Crystal & Space group & System & Method & Result & observed \\
\hline
rutile MnF2 & P42/mnm, #136 & - & DFT-HSE06 & calculated smallest direct gap 4.85 eV; density 3.88 g/cm3 & band gap 9.0 eV (rutile), density 3980 kg/m³ (tetragonal, 298 K) \\
hexagonal InGaSiO4 & P63, #173 & ISPIN = 1 & DFT-r2SCAN & calculated smallest direct gap 3.58 eV & - \\